[DFT (PBEsol)] YPtZn in I4mm: V/N = 18.6 Å³ per atom